Simulation summary

HfWC (space group P31m), neutral W interstitial, 27-atom cell by HISS => density of states within about 0.4 eV of the Fermi level 0.321 states/eV per atom
Pd4Au3Sn (space group #139) by DFT-r2SCAN => volume 16.5 Å³ per atom
SnGe3C6 (space group R3m) by DFT-HSE06 (remark: doubtful: it includes the strain energy of another functional's geometry) => formation energy 1.11 eV per atom
Ca2PtAu (space group #123), (110) face, 12.4 Å film by DFT-HSE06 (remark: doubtful) => density of states within about 0.2 eV of the Fermi level 0.338 states/eV per atom
tetragonal sodium tetrathioantimonate (space group #114) by DFT-HSE06 => calculated smallest direct gap 3.173 eV
ordered BaTa0.5Nb0.5O3 (space group #225), Fe incorporated on the Ta sublattice, 1 in 4 by DFT-r2SCAN => substitution energy 1.75 eV
BaCaPb (space group P4/nmm) by r²SCAN+rVV10 => calculated smallest direct gap 0.436 eV
Ca4Cu2S5O (space group C2/m) by DFT-PBEsol (remark: doubtful: the cell and its end members may not have kept one structure) => energy of mixing from Ca2CuO3 and Ca2CuS3 in the Immm structure 20.11 meV/atom
SrPtO3 (space group #63), neutral H interstitial defect, 30-atom cell by DFT-HSE06 => calculated widest gap near the Fermi level 1.279 eV, calculated gap between filled and empty levels 0.797 eV, net spin moment of the cell 1 μB, largest spin moment on one atom 0.305 μB
HfPtS3Se, P incorporated on the Se sublattice in a sheet, 16.7% P by DFT-r2SCAN (remark: doubtful) => electron affinity 5.49 eV
WMo2O6 (space group #136), (100) face, 7.4 Å film by GAM => calculated band gap 0.00 eV
Mg4La3Ag4 (space group Immm) by PET-OMat-S (machine-learned potential) => bulk modulus 47 GPa